{"compound": "NaCo(CO3)(SO4)", "space_group": "P1", "method": "r2SCAN+U", "average net Bader charge per Na atom [e]": 0.91, "average net Bader charge per Co atom [e]": 1.68, "average net Bader charge per C atom [e]": 2.38, "average net Bader charge per S atom [e]": 4.10, "average net Bader charge per O atom [e]": -1.30}
{"compound": "monoclinic ZnTlSbSe3", "space_group": "P21/m", "method": "r2SCAN+rVV10", "average net Bader charge per Tl atom [e]": 0.59, "average net Bader charge per Zn atom [e]": 0.77, "average net Bader charge per Sb atom [e]": 1.04, "average net Bader charge per Se atom [e]": -0.80}
{"compound": "monoclinic Co(BF4)2 (cobalt(II) tetrafluoroborate)", "space_group": "C2/c", "method": "r2SCAN+U+rVV10", "average net Bader charge per Co atom [e]": 1.58, "average net Bader charge per B atom [e]": 2.52, "average net Bader charge per F atom [e]": -0.83}
{"compound": "tetragonal AuIr3Y2Si4", "space_group": "P-4m2", "method": "r2SCAN meta-GGA", "average net Bader charge per Y atom [e]": 1.81, "average net Bader charge per Ir atom [e]": -2.15, "average net Bader charge per Au atom [e]": -0.97, "average net Bader charge per Si atom [e]": 0.95}
{"compound": "Rb3Ca2H4F3", "space_group": "Immm", "method": "r2SCAN meta-GGA", "average net Bader charge per Rb atom [e]": 0.83, "average net Bader charge per Ca atom [e]": 1.58, "average net Bader charge per H atom [e]": -0.76, "average net Bader charge per F atom [e]": -0.86}
{"compound": "monoclinic CsPHSe3", "space_group": "C2/m", "method": "r2SCAN+rVV10", "average net Bader charge per Cs atom [e]": 0.81, "average net Bader charge per P atom [e]": 0.46, "average net Bader charge per H atom [e]": 0.14, "average net Bader charge per Se atom [e]": -0.47}
{"compound": "monoclinic CuAg3F6", "space_group": "P21/c", "method": "r2SCAN+U", "average net Bader charge per Ag atom [e]": 0.95, "average net Bader charge per Cu atom [e]": 1.44, "average net Bader charge per F atom [e]": -0.72}
{"compound": "cubic SnHf", "space_group": "P213", "method": "r2SCAN meta-GGA", "average net Bader charge per Hf atom [e]": 1.12, "average net Bader charge per Sn atom [e]": -1.12}